Calculated properties

crystal, symmetry, case, method, remark, result, lab value
Fe8Al3, R-3m, -, r2SCAN+rVV10, -, magnetization M 1.8 μB/atom, -
TeSe, P1, -, r2SCAN+rVV10, -, magnetization M 0.0 μB/atom, -
WMo3Se8, P-6m2, -, DFT-HSE06, -, calculated smallest direct gap 1.69 eV; calculated band-gap energy (incl. SOC) 1.27 eV, -
(121) Ca3Au4Ga4 surface, Immm, -, DFT-r2SCAN, -, workfunction 3.7 eV, -
Ca4TiN4, P-1, "neutral missing nitrogen atom (VN), μ_N at the N-rich limit", DFT-r2SCAN, -, ΔEf 3.4 eV, -
(001) InNbO4 surface, C2/m, -, DFT-r2SCAN, -, E_vac − E_VBM 6.8 eV, -
Zr2NbC3, Pnma, -, DFT-r2SCAN, -, degree of elongation of the equilibrium particle shape 1; flatness of the equilibrium crystal shape 1; Wulff-shape surface energy Σγ_hkl A_hkl/ΣA_hkl 1.565 J m⁻²; formation energy E_f of 5 nm NPs -0.707 eV atom⁻¹; sphericity Ψ of the equilibrium particle shape 0.81, -
MgHg2Te3, Cc, -, r2SCAN+rVV10, -, theoretical density 6.52 g/cm³; energy above the convex hull of competing phases 13 meV atom⁻¹; energy of cohesion 2.22 eV atom⁻¹, -
Mg2GaSbN4, Pc, -, a search for surface states (r2SCAN+rVV10), -, calculated part of the energy gap Eg taken up by surface states 0.34 eV; calculated in-gap extent of occupied surface states above the bulk VBM 0.32 eV; calculated energy depth to which empty surface states extend into the bandgap 0.02 eV, -
β-Ga2Se3, Cc, Pd on Ga's site, "the study of a defect (r2SCAN, along one configuration coordinate)", -, full width at half height of the defect luminescence band at 300 K 0.26 eV; Huang–Rhys parameter S of the defect center 11.6, -
Dy2FeN3, Immm, -, DFT-r2SCAN, 4f moments left out, "site magnetic moment (max.) 2.21 Bohr magnetons; net magnetization 0.00 T; lowest energy among non-FM spin configurations, referenced to FM -190 meV per magnetic atom", -
Sr2GdMoO6, P21/c, (010) surface, r2SCAN+U, with the NH3 split, adsorption energy of NH3 at a cation site -1.31 eV, -
ZrSnF6, P2/c, -, r2SCAN+rVV10, -, formation enthalpy -3.5 eV atom⁻¹, -
CoAu2O5, C2, -, DFT-r2SCAN, -, atomic volume 12 Å^3/atom, -
Ni3Zn, I4/mmm, -, DFT-r2SCAN, -, calculated band gap 0.0 eV, -
PtSbI, Pmmn, "(001) surface, slab: large", the study of adsorption in HSE06 (starting from r2SCAN+rVV10's structures), -, CO adsorption energy (HSE06) 0.04 eV, -
Rb2NaSbSe4, I-42m, -, r2SCAN+rVV10, -, formation enthalpy -1.0 eV atom⁻¹, -
GdTaRu2, P4/mmm, -, DFT-r2SCAN, -, shear modulus 68 GPa; E-modulus 181 GPa, -
Ba3Mn2O8, R-3m, -, r2SCAN+rVV10, -, shear modulus 38 GPa; E-modulus 100 GPa, -
NaBa17Cr12S36, C2, -, DFT-HSE06, the magnetic order is undecided, "site magnetic moment (max.) 2.88 Bohr magnetons; net magnetization 0.01 T; lowest energy among non-FM spin configurations, referenced to FM -10 meV per magnetic atom", -
(0001) Pd2AgAu surface, R3m, -, RPBE, -, γ_surf 0.6 J m⁻², -
anti-bixbyite Mg3As2, -, ISPIN = 1, DFT-r2SCAN, -, calculated smallest direct gap 1.86 eV, "Mg3As2 (cubic, Ia-3): band gap = 2.6 eV"
Rb3(SH)S, P2_1/c, -, r2SCAN+rVV10, -, calculated band gap 2.0 eV, -
orthorhombic PbO, -, -, HSE06+D3, -, formation enthalpy -1.0 eV atom⁻¹, "formation enthalpy = -218 kJ/mol (298 K, yellow form)"
Ti5Si4, P4_12_12, helium interstitial (He_i), DFT-PBEsol, -, E_bind (single He interstitial) -2.57 eV; relaxation volume of one He interstitial 4.7 Å3; ΔM_tot of the cell on adding one He atom 0.00 Bohr magnetons, -
(10-12) TiP surface, P6_3/mmc, -, r2SCAN+rVV10, -, γ_surf 2.0 J m⁻², -
YWN3, C2/c, -, DD-r2SCANH with spin-orbit coupling, -, calculated band gap 3.7 eV, -
Ni15ZnGe4, P4/mmm, -, DFT-r2SCAN, -, shear modulus 98 GPa; E-modulus 254 GPa, -
ScPt8, I4/mmm, -, DFT-r2SCAN, -, atomic volume 15 Å^3/atom, -
(111) ε-Cu15Si4 surface, -, -, DFT-r2SCAN, -, H2O adsorption energy (r2SCAN) -0.63 eV; NH3 adsorption energy (r2SCAN) -1.10 eV; E_ads(H2O) − E_ads(NH3) (r2SCAN) 0.466 eV, -
pyrochlore La2Zr2O7, -, -, G₀W₀@r2SCAN, -, "calculated Eg,dir − Eg (G0W0, no excitonic effects) 0.03 eV", -
MgV4O10, P-1, -, r2SCAN+U, -, calculated smallest direct gap 1.23 eV, -